- monoclinic C₁₀H₄F₂ (P2₁/c): r2SCAN+rVV10 principal component of the electric field gradient at the fluorine site 27.8 ×10²¹ V/m², asymmetry parameter of the electric field gradient at F 0.18
- SrNiPdGa (R3m): DFT (r2SCAN) principal component of the electric field gradient at the gallium site 10.7 ×10²¹ V/m², asymmetry parameter of the electric field gradient at Ga 0.00, absolute value of eQV_zz/h at the gallium nucleus 44.2 MHz, frequency of the uppermost Ga NQR line 22.1 MHz